First-principles data

Q: What does HSE06 hybrid DFT give for Ca on Al's site next to Zr on Al's site in wurtzite AlN [P63mc] (charge -1, spin 1/2, about Cs symmetry)?
A: The net spin on all the Al atoms is 0.18 electrons, the net spin on all the Ca atoms is 0.03 electrons, the net spin on all the N atoms is 0.26 electrons and the net spin on all the Zr atoms is 0.54 electrons.